Calculated properties

BaAu2Al (P63/mmc) was studied in r2SCAN, where its density of states at the Fermi level equals 0.40 per eV per atom.